SevenNet-0 (machine-learned potential) run on Nb2MoRu9 (P-3m1) finished: shear modulus (Hill average) = 35.30 GPa, Young's modulus (Hill average) = 101.4 GPa, highest zone-centre vibration of the computed cell = 209.2 cm⁻¹, energy of mixing from NbRu3 and MoRu3 in the Pm-3m structure = 3.238 meV/atom, Poisson's ratio (Hill average) = 0.437, longitudinal speed of sound in a polycrystal = 5.320 km/s
GFN1-xTB (tight binding) run on In5P3As2 (C2) finished: shear modulus (Hill average) = 19.48 GPa, Young's modulus (Hill average) = 52.84 GPa, Poisson's ratio (Hill average) = 0.356, Vickers hardness (empirical estimate) = 2.942 GPa, longitudinal speed of sound in a polycrystal = 4.177 km/s, transverse speed of sound in a polycrystal = 1.973 km/s
PET-OMAD-S (machine-learned potential) run on monoclinic GeO4Si (P2/c, #13) finished: shear modulus (Hill average) = 168.2 GPa, Young's modulus (Hill average) = 417.0 GPa, Poisson's ratio (Hill average) = 0.239, longitudinal speed of sound in a polycrystal = 9.537 km/s, transverse speed of sound in a polycrystal = 5.583 km/s, elastic Debye temperature = 905.0 K
MACE-MPA-0 (machine-learned potential) run on Ba2MgCu (R3m) finished: shear modulus (Hill average) = 5.62 GPa, Young's modulus (Hill average) = 14.17 GPa, elastic constant C11 = 18.54 GPa, elastic constant C12 = 7.32 GPa, elastic constant C13 = 5.14 GPa, elastic constant C33 = 17.04 GPa
PBEsol run on tetragonal PtS finished: shear modulus (Hill average) = 33.78 GPa, Young's modulus (Hill average) = 94.24 GPa, elastic constant C11 = 211.2 GPa, elastic constant C12 = 66.22 GPa, elastic constant C13 = 139.8 GPa
PBEsol run on cubic Rb2NbMnF6 (rubidium niobium manganese fluoride) (Fm-3m, #225) finished: shear modulus (Hill average) = 14.33 GPa, Young's modulus (Hill average) = 40.25 GPa, elastic constant C11 = 120.8 GPa, elastic constant C12 = 44.56 GPa, elastic constant C44 = 6.39 GPa, largest spin moment on one atom = 4.203 μB
PET-OMat-S (machine-learned potential) run on PtAu2Zn (P4mm) finished: shear modulus (Hill average) = 28.74 GPa, Young's modulus (Hill average) = 80.89 GPa, elastic constant C11 = 193.0 GPa, elastic constant C12 = 118.0 GPa, elastic constant C13 = 134.1 GPa, elastic constant C33 = 155.2 GPa
PET-OMat-S (machine-learned potential) run on trigonal AsCl6MgTl (P312, #149) finished: shear modulus (Hill average) = 7.31 GPa, Young's modulus (Hill average) = 19.29 GPa, elastic constant C11 = 37.09 GPa, elastic constant C12 = 17.55 GPa, elastic constant C13 = 11.55 GPa, elastic constant C33 = 18.27 GPa
PBEsol run on KPdO6Br (P312) finished: shear modulus (Hill average) = 29.10 GPa, Young's modulus (Hill average) = 75.09 GPa, elastic constant C11 = 176.1 GPa, elastic constant C12 = 79.56 GPa, elastic constant C13 = 21.09 GPa
PET-OMAD-S (machine-learned potential) run on HgGa2Se2 (R-3m) (remark: doubtful: it relaxed to a cell whose proportions differ from the given one's by over 8%) finished: shear modulus (Hill average) = 10.89 GPa, Young's modulus (Hill average) = 27.56 GPa, elastic constant C11 = 63.70 GPa, elastic constant C12 = 17.97 GPa, elastic constant C13 = 6.15 GPa, elastic constant C33 = 20.05 GPa
PET-OMAD-S (machine-learned potential) run on hexagonal intermetallic SrPtAl (P-62m, #189) finished: shear modulus (Hill average) = 31.75 GPa, Young's modulus (Hill average) = 83.77 GPa, elastic constant C11 = 101.5 GPa, elastic constant C12 = 54.91 GPa, elastic constant C13 = 62.81 GPa, elastic constant C33 = 144.3 GPa
r2SCAN run on orthorhombic GeSi7 (Pmm2, #25) finished: shear modulus (Hill average) = 67.84 GPa, Young's modulus (Hill average) = 164.2 GPa, Poisson's ratio (Hill average) = 0.210, Vickers hardness (empirical estimate) = 10.24 GPa, longitudinal speed of sound in a polycrystal = 8.212 km/s